formula & symmetry & case & method & remark & result \\
\hline
dissociative ionization of gas-phase CoF₂Cl by electron impact to give CoFCl⁺ + F + 2e⁻ & - & - & CCSD(T)//ωB97X-D3(BJ) & not checked against measurements & thermochemical threshold energy at 0 K 13.84 eV \\
fluorinated (101̄0) facet of wurtzite-phase ZnO carrying 11.9 F per square nanometre & - & reaction Zn* + CH3CN(g) → Zn(CH3CN)* at a top Zn atom (originally bonded to 4 F and 1 O), lateral cell area of 1.34 nm² & HSE06-D3(BJ)//r2SCAN+rVV10 & not checked against measurements; the surface is metastable, as it has a lower form & reaction energy of the ligand's uptake -0.88 eV \\
amorphous InGaZnO4 (cooled at 270 K/ps) & - & O atom (bonded to 2 In, 1 Ga and 1 Zn at 1.83 to 2.23 Å), defect-free, quenched sample 6 & r2SCAN with semicore states & such values missed their lab check; a learned potential made the glass; the sign means little, as η is near 1 & quadrupole coupling C_Q of ¹⁷O 3.00 MHz \\
Al₃Hf & No. 139 & Hf_Al-V_Al pair, D0₂₂ phase & r2SCAN & this method missed its lab check on diffusion in compounds; its lowest form is Hf vacancy plus 2 × Hf on Al's site & effective formation energy (stoichiometric crystal at 300 °C) 2.45 eV \\